Simulation summary

* tetragonal Co3Ga2Al (P4/mmm): r2SCAN meta-GGA bulk modulus 202 GPa
* TaWRu6 (P4/mmm): DFT (PBEsol) elastic constant C33 472.4 GPa, elastic constant C44 213.3 GPa, Poisson's ratio (Hill average) 0.280, longitudinal speed of sound in a polycrystal 6.164 km/s, transverse speed of sound in a polycrystal 3.410 km/s, elastic Debye temperature 468.1 K
* orthorhombic KAuSe (Cmcm): MS2 mean electron effective mass 0.37 electron masses
* Co3Ge (Pm-3m): OFR2 net magnetic moment 0.78 μB per atom
* BaSnS3 (R-3c): DFT (PBEsol) calculated band gap 0.37 eV
* Cs2CuPbF6 (Fm-3m), on the lattice of Cs2AgPbF6: TM (remark: doubtful: the cell isn't fully relaxed) calculated band gap 0.00 eV
* tetragonal AgMg2GaO4 (I-42m), +2.25% shear strain between [001] and [100]: r2SCAN meta-GGA (remark: without LO-TO splitting) highest zone-center phonon frequency 651 cm⁻¹
* tetragonal AgHg2GaTe4 (I-42m), +1.2% biaxial strain in the (001) plane: r2SCAN+D3(BJ)-ATM+SOC energy relative to the unstrained cell 1.176 meV/atom, mean in-plane stress, positive in tension 0.483 GPa
* L12 PtNi3 (Pm-3m), -2% biaxial strain in the (110) plane: r2SCAN meta-GGA density of states within about 0.2 eV of the Fermi level 1.135 states/eV per atom, mean Fermi velocity 3.105 10⁵ m/s, spin polarisation near the Fermi level -73.47 %, largest spin moment on one atom 0.869 μB, energy relative to the unstrained cell 11.23 meV/atom, mean in-plane stress, positive in tension -8.157 GPa
* orthorhombic In2Ga4AlP7 (Imm2), +2% uniaxial strain along [100]: r2SCAN meta-GGA lattice constant a 4.019 Å, lattice constant b 3.941 Å, lattice constant c 38.90 Å, density 4.056 g/cm³, mean distance to the nearest neighbour 2.411 Å, shortest distance from Ga to its first shell of neighbours 2.381 Å
* Nb2MoO8 (P1), +0.8% biaxial strain in the (001) plane: DFT-LDA volume 13.8 Å³ per atom
* ScAlN2 (P4/mmm), at 3 GPa: SCAN volume 9.9 Å³ per atom
* Y2AgAuTe (P-6m2), at 6 GPa: TM calculated band gap 0.00 eV
* Ti2Ta3VC4 (C2): HSE06 hybrid DFT volume 12.2 Å³ per atom
* cubic ordered NiGa0.5Al0.5 (Fm-3m): r2SCAN meta-GGA volume 11.8 Å³ per atom
* tetragonal Ag4CuAu3Sb4 (I-42m): TPSS (remark: doubtful: it includes the strain energy of another functional's geometry) formation energy 0.04 eV per atom